First-principles data

Calculations on the initial uptake of pentakis(dimethylamido)tantalum after the inhibitor (dimethylamino)trimethylsilane (100 Pa; a layer with a one-molecule gap in each cell wherever it stays) on bare Ru(0001) surface relative to amorphous SiO₂ with 4.1 OH nm⁻² (precursor pressure at the surface 10 Pa) with transition-state theory on optB88-vdW//r2SCAN+rVV10 (no better than guessing on published processes) (remark: r2SCAN+rVV10 missed its lab check on sticking probabilities; first steps on ideal surfaces, not a film's selectivity; one patch of a glass that a learned potential made; the slab has a lower form; this approach missed its lab check on selectivity; uptake on Ru(0001) may be too high; uptake on SiO2 may be too high) yield a lg of the substrate-to-substrate uptake rate ratio, Ru(0001) divided by SiO₂, T = 150 °C of 5.4 and a lg of the substrate-to-substrate uptake rate ratio, Ru(0001) divided by SiO₂, T = 250 °C of 5.0.